First-principles data

[r2SCANh] CaHf2TaO6 (space group Immm): volume = 13 Å3/atom
[rev-vdW-DF2] AsSc2Te2 (space group R-3m): ρ_calc = 5.42 g/cm^3, energy relative to competing phases = 99 meV atom⁻¹, DOS at the Fermi level = 0.57 per eV per atom
[r2SCAN+rVV10] AsLa4O2 (space group P-3): volume = 24 Å3/atom
[r2SCAN+U] SrBiCoSbO6 (space group Pc): calculated bandgap energy = 3.1 eV
[r²SCAN] Co9Ge (space group R32): volume = 11 Å3/atom
[DFT (HSE06)] ZnFeO2 (space group Amm2): HSE06 generalized Kohn–Sham gap underlying the G₀W₀ calculation = 0.95 eV
[r2SCAN+rVV10] GaHfSbO6 (space group P-31c): ρ_calc = 7.70 g/cm^3, energy relative to competing phases = 41 meV atom⁻¹, crystal binding energy relative to isolated atoms = 5.78 eV atom⁻¹
[r2SCAN+rVV10] CuMoS2 (space group P21/c): ρ_calc = 5.68 g/cm^3, energy relative to competing phases = 34 meV atom⁻¹, crystal binding energy relative to isolated atoms = 4.78 eV atom⁻¹, DOS at the Fermi level = 0.10 per eV per atom
[r2SCAN+rVV10] MoNi2P3Zn (space group P4/nmm): ΔHf = -0.3 eV atom⁻¹
[r2SCAN+rVV10] As5Rh3W (space group P21/m): volume = 17 Å3/atom
[r²SCAN] SiW5 (space group P4/mmm): ΔHf = 0.1 eV atom⁻¹
[r²SCAN] AgCs3O (space group Pm-3m): ΔHf = -0.6 eV atom⁻¹
[r2SCAN+U] AlLaMnO4 (space group P3): ΔHf = -3.2 eV atom⁻¹
[HSE06+D3] O7TiW2 (space group P-1): magnetization M = 0.0 Bohr magnetons per atom
[r²SCAN] Cu2ZnO2 (space group Ibam): volume = 14 Å3/atom
[r2SCAN+rVV10] Bi2Te5V (space group P-3m1) (remark: the magnetic order is undecided): max. atomic moment = 2.70 μ_B, Js = 0.14 T, E(lowest non-FM order) − E(FM) = 0.0 meV per magnetic atom
[r2SCAN+rVV10] CaMnN3Ti (space group C2/m): ΔHf = -1.4 eV atom⁻¹
[r²SCAN] CuN3Zr2 (space group P63/mmc), (10-12) slab: surface energy = 1.8 J/m²
[r2SCAN+U] Fe2MoO6 (space group R3m): E(trial's own order) − E(lowest order found, collinear or not) = 12.7 meV per magnetic atom, stabilisation energy of non-collinear magnetic order at fixed crystal structure = 18.0 meV per magnetic atom, angle between the closest noncollinear magnetic moments = 120 °, energy gain of noncollinear order over the lowest collinear state = 12.7 meV per magnetic atom, noncoplanar energy gain ΔE vs. the lowest collinear or coplanar spin arrangement = 0.0 meV per magnetic atom, EFM − E_min (minimum over collinear and non-collinear orders) = 209 meV per magnetic atom
[r²SCAN] La15Ni8O32 (space group Cm): ρ_calc = 6.89 g/cm^3, energy relative to competing phases = 20 meV atom⁻¹, crystal binding energy relative to isolated atoms = 6.29 eV atom⁻¹, DOS at the Fermi level = 0.05 per eV per atom
[HSE] La2LiMoO6 (space group P21/c): ΔHf = -2.8 eV atom⁻¹
[r²SCAN] Ca2O3Zn (space group Cmc21): magnetization M = 0.0 Bohr magnetons per atom
[r2SCAN+rVV10] Be2Se4Si (space group I-4), (110) slab: surface energy = 0.9 J/m²
[r²SCAN] cubic perovskite strontium chromite, NSP calculation: bulk modulus B = 207 GPa; vs expt.: SrCrO3 (perovskite, Pm-3m): bulk modulus 178 GPa (298 K, high-pressure x-ray diffraction)